Simulation summary

We ran r²SCAN on a Pb-for-Fe substitution in orthorhombic CoCrFeO₄ (space group Imma, orthorhombic) (1 out of 4) (remark: not the ground state) and found that its energy of substitution is 1.79 eV.